PBEsol gives Va_Hf⁰ (next to 5 S and 1 Se) in a sheet of Hf₂S₃Se (36-atom cell) an ionization energy of 6.2 eV.
PBEsol predicts that Nᵢ⁰ in AgTi₃ (P6₃/mmc, #194) (24-atom cell) has a DOS near E_F (about ±0.4 eV) of 1.428 states/eV per atom.
r2SCAN gives a (112̄0)-oriented Sn₃CGe₂ surface (P3m1, #156) (6.1 Å film) a specific surface energy of 0.5 J m-2.
PBE predicts that Na2Au3 (Immm) has an a-axis lattice constant of 4.796 angstrom, a lattice constant b of 5.542 angstrom, a unit cell dimension c of 8.715 angstrom, a ρ_calc of 9.132 g/cm3, a ⟨d_NN⟩ of 2.857 angstrom and a min. internuclear distance of 2.692 angstrom.
r2SCAN gives SnGe (P6₃mc, #186) a cell volume per atom of 29 Å^3/atom.
PBE gives the (001) surface of Co4Cu (Immm) (12.2 Å film) a magnetic moment per atom of 1.3 μB/atom.
PBEsol+D3(BJ) gives a sheet of BiSbTe3 (R3m) (1 layer) an ionization energy of 5.1 eV.
HSE06 gives Zr_Sc (site 2 of 2) in BiSc₂LaO₆ (R3, #146) (25% Zr) (remark: doubtful) a total magnetic moment per cell of 0.000 Bohr magnetons and a maximum site-projected spin moment of 0.000 Bohr magnetons.